Calculated properties

At the transition-state theory on PBEsol with r²SCAN+rVV10's prefactor level, a lone Ti atom adsorbed on Cu(110) with both in-plane lattice constants expanded by 1.5% (remark: not checked against measurements; the adatom is metastable, as it's lower once it enters or rearranges the surface; only a scale, as the barrier is under 3 kT) shows a site-to-site jump frequency per path along the easiest direction at 250 °C of 1.5e+11 s⁻¹ and a site-to-site jump frequency per path along the easiest direction at 400 °C of 2.9e+11 s⁻¹.
According to HSE06 hybrid DFT, the titanium-vacancy pair (TiZr–VO) in monoclinic O2Zr [P21/c] (charge 0, spin 1, on the O site with 3 Zr at a mean 2.09 Å, about C1 symmetry, nucleus: O with 2 Zr at 2.03 to 2.09 Å and 1 Ti at 2.04 Å, 2.04 Å from the atom with the most spin) has a PAW-sphere p spin population of the atom of -0.011 electrons.
According to r2SCAN meta-GGA, N_O+F near the a-SiO2/a-InGaZnO4 interface (model 2) (d_int = 3.5 Å (in a-InGaZnO4, from interface #1)) (remark: one site in one model; includes a wider rearrangement of the stack; an unsure charge correction; not checked against measurements) has a binding energy of F relative to a free F atom (positive if bound), charge state +5 before and after binding of 1.48 eV, a binding energy of F relative to a free F atom (positive if bound), charge state +4 before and after binding of 4.49 eV, a binding energy of F relative to a free F atom (positive if bound), charge state +3 before and after binding of 4.70 eV, a binding energy of F relative to a free F atom (positive if bound), Fermi level at the VBM of amorphous InGaZnO4 of 2.86 eV and a binding energy with respect to atomic F (positive = exothermic binding) at E_F = E_V + E_g/2 of amorphous InGaZnO4 of 3.61 eV.
According to harmonic transition-state theory on r²SCAN+rVV10//rev-vdW-DF2, the decomposition of HI* to H* and I* on the (10-12) surface of NbSi2, Si-terminated and precovered with 5.2 I per nm² (slab cell with a surface area of 1.53 nm²) (remark: the same calculation in rev-vdW-DF2 missed its lab check on clean surfaces' barriers; the surface itself rearranges; the saddle is mainly another motion than the bond's breaking) has a log10 of the forward rate constant in s⁻¹ at 200 °C of 10.6, a log10 of the forward rate constant in s⁻¹ at 300 °C of 10.9, a log10 of the forward rate constant in s⁻¹ at 400 °C of 11.1 and a base-10 logarithm of the per-site reverse rate constant in s⁻¹ at 300 °C and unit coverages of 1.1.
According to PBEsol ΔSCF on r²SCAN+rVV10 geometries, a C atom (bonded to 3 H and C; 2.1 Å above the adsorbate-free surface's top heavy atom; one of 2 alike) of intact adsorbed SiH3(NiPr2) on bare monoclinic HfO2(-111) (coverage 0.76 per nm²) (remark: not checked against measurements; at best metastable, as a reacted form is lower) has a C 1s binding energy shift relative to C bonded to 3 H and C in gas-phase SiH3(NiPr2) of -0.38 eV.
At the PBEsol on r²SCAN geometries level, one impact of a neutral 50 eV Ar atom on α-cristobalite SiO2(101) with 4.9 F per nm² (incident along the normal, aimed at a point 0.1 Å from the highest Si atom, on a line that passes 0.72 Å from F 1.3 Å above the top and 0.10 Å from Si 0.1 Å below the top, slab at 0 K, at the moment of the greatest force on the projectile) (remark: not checked against measurements; one trajectory, not a mean) shows a potential energy relative to the slab at rest and the projectile at infinity of 13.65 eV.
At the DFT (PBEsol) level, the band of the antisymmetric Si-H stretch of SiH2 bonded to two Ge (one mode per cell) at the reacting site before the step SiH2* → Si* + H2(g) (bridging the two atoms of one dimer (Ge and Ge)) on otherwise H-covered Si(001) (2 × 1), top layer Ge (2.4 nm² per periodic cell) (remark: not checked against measurements) shows a surface-normal component of the infrared intensity per cell of 0.0 km/mol.
At the ωB97M-V//ωB97X-D3(BJ) level, the gas-phase dissociative electron attachment e⁻ + GaMe2(iPr-amd) → GaMe2 + iPr-amd⁻ (iPr-amd: N,N'-diisopropylacetamidinato) (remark: not checked against measurements) shows a reaction threshold energy from thermochemistry at 0 K of 2.38 eV.
According to r²SCAN+rVV10, the reaction O-H* + O-Ga(OH)2* → (O)2Ga(OH)* + H2O (condensation; following O-H* + GaMe3 → O-GaMe2* + CH4 and then O-GaMe2* + H2O → O-GaMe(OH)* + CH4 and then O-GaMe(OH)* + H2O → O-Ga(OH)2* + CH4; the grafted Ga is bonded to one O and one OH of the surface) on hydroxylated α-Al2O3(0001), with 15.3 bridging OH per nm² (A_cell = 1.37 nm²) has a saddle-point distance R(H···O) of the bond formed in the reaction of 1.21 Å, a TS bond length of the scissile O-H bond of 1.23 Å, a TS bond length of the scissile Ga-O bond of 2.00 Å and a TS imaginary frequency (lower bound) of 818 1/cm.
At the r²SCAN+rVV10 level, a single Na adatom on the Au(111) surface (remark: this method missed its lab check on barriers) shows a hopping diffusion barrier E_hop along the lowest-barrier direction of 0.023 eV.
According to HSE06 on r²SCAN geometries, an H atom (neighbours Ga at 1.59 Å (which has 3 O), Ga at 2.09 Å (3 O); nearest O at 2.56 and 2.56 Å) at an O vacancy holding one H (charge 0; as H on metal; the missing O was bonded to 2 Ga and 2 Zn; nearest metals Ga at 1.8 Å, Ga at 2.1 Å, Zn at 2.5 Å, Zn at 2.9 Å and Zn at 2.9 Å) in amorphous mixed oxide of indium, gallium and zinc in the atomic proportions 1:3:6 (remark: a learned potential made the glass; this form is never the stable one in HSE06) has an atomic s spin population ρ_s in the PAW sphere of 0.006 electrons.
According to RPBE//rev-vdW-DF2, the reaction Ru(CH2CHCHCH2)(PhEt)* → Ru(cyclo[C(CHCH3)CHCHCHCHCH])(CH2CHCHCH2)* + H* on Ru(0001) precovered with 3.8 NH per nm² (1.59 nm² cell, PhEt: ethylbenzene) (remark: a bond is so stretched that an adsorbate may be little more than its pieces; the reactant is unbound in this method, so this means little) has an activation energy (E_a) relative to the adsorbed reactant state of 0.75 eV.